Computed values

compound & symmetry & system & functional & frequency below which heat is carried in 100 nm grains (50%) [cm-1] & frequency below which heat is carried in 100 nm grains (90%) [cm-1] \\
\hline
vanadium dioxyfluoride (VO$_{2}$F) & Pnma & at 600 K & r2SCAN+rVV10 & 106 & 671 \\
trigonal Bi2 Cs3 K2 Rb1 & P3m1 & at 300 K & r2SCAN+rVV10 & 22 & 47 \\
Ba$_{12}$FeSi$_{3}$S$_{20}$ & Pm & at 600 K & r2SCAN+rVV10 & 32 & 65 \\
SrFeTeO$_{6}$ & C2 & at 300 K & r2SCAN+U & 78 & 293 \\
HfS2 & Fd-3m & at 600 K & DFT-r2SCAN & 44 & 81 \\
Li$_{6}$ZnO$_{4}$ & P4$_{2}$/nmc & at 300 K & DFT-r2SCAN & 98 & 357 \\
Cu2MnSiS4 & I-42m & at 300 K & DFT-r2SCAN & 52 & 112 \\
ordered Hf$_{0.875}$Zr$_{0.125}$O$_{2}$ & P1 & at 600 K & DFT-r2SCAN & 78 & 403 \\
triple perovskite barium cobalt tantalate & - & at 600 K & r2SCAN+U & 83 & 348 \\
SmScO3 & Pnma & at 600 K & DFT-r2SCAN & 67 & 334 \\
CrO(SeO4) & P-1 & at 600 K & DFT-r2SCAN & 97 & 477 \\
Nb$_{2}$Pd$_{3}$Se$_{8}$ & Pbam & at 600 K & DFT-r2SCAN & 51 & 109 \\
RbYO$_{2}$ & R$\bar{3}$m & at 600 K & DFT-r2SCAN & 110 & 291 \\
RbCr3S5 & C2/m & at 600 K & DFT-r2SCAN & 105 & 197 \\
CsLuW2O8 & P2/c & at 300 K & DFT-r2SCAN & 62 & 306 \\
Mg4B6O12S & I-43m & at 300 K & DFT-r2SCAN & 141 & 467 \\
BaMg$_{2}$Si$_{2}$O$_{7}$ & C2/c & at 600 K & DFT-r2SCAN & 57 & 411 \\
RhSbSe$_{4}$ & C2/m & at 300 K & r2SCAN+rVV10 & 72 & 125 \\
dysprosium tantalate (DyTaO$_{4}$) & C2/c & at 300 K & DFT-r2SCAN & 86 & 363 \\
KLi6TaO6 & R-3m & at 600 K & DFT-r2SCAN & 87 & 396 \\
AgFeF$_{5}$ & C2/c & at 300 K & r2SCAN+U & 81 & 348 \\
Li2B2S5 & Cmcm & at 300 K & DFT-r2SCAN & 53 & 147 \\
CuScOTe & P4/nmm & at 300 K & DFT-r2SCAN & 236 & 449 \\
monoclinic germanium phosphide & - & at 600 K & r2SCAN+rVV10 & 87 & 150 \\
neodymium tantalate (NdTaO$_{4}$) & P2/c & at 300 K & DFT-r2SCAN & 85 & 346 \\
YAgCr$_{2}$O$_{8}$ & I$\bar{4}$ & at 600 K & DFT-r2SCAN & 66 & 416 \\
Sr$_{4}$N$_{2}$S & Cmcm & at 300 K & DFT-r2SCAN & 68 & 219 \\
Sr$_{2}$Al$_{2}$SiO$_{7}$ & P2$_{1}$ & at 300 K & DFT-r2SCAN & 69 & 351 \\
Pt5Se4 & P21/c & at 600 K & DFT-r2SCAN & 57 & 113 \\
lanthanum oxyorthosilicate (La$_{2}$SiO$_{5}$) & C2/c & at 600 K & DFT-r2SCAN & 44 & 401 \\
AgAu$_{2}$O$_{4}$ & I4$_{1}$/a & at 300 K & DFT-r2SCAN & 77 & 180 \\
BaTaF₇ & Pa-3 & at 300 K & DFT-r2SCAN & 34 & 132 \\